{"formula": "AlN", "case": "C_N–Ti_Al pair, charge -1, spin 1/2, about Cs symmetry, nucleus: Ti with 1 C at 1.93 Å and 3 N at 2.02 to 2.10 Å, part of the defect and with the most spin", "xc": "DD-PBE0 on HSE06 geometries", "local spin population from Voronoi analysis [electrons]": 0.852}